Computed values

hexagonal MgSrPH (space group P-6m2, hexagonal) by HSE06+BSE => refractive index at 589 nm including excitonic effects 3.131
CaCdO2 (space group P4/nmm), 2 + 2 superlattice by G0W0+BSE => refractive index at 589 nm including excitonic effects 2.289
ZrGeO4 (space group I41/amd) by G0W0+BSE => refractive index at 589 nm including excitonic effects 2.063
tetragonal strontium calcium fluoride (SrCaF4) (space group P4/nmm, tetragonal), superlattice, 4/4 stacking by HSE06+BSE => refractive index at 589 nm including excitonic effects 1.551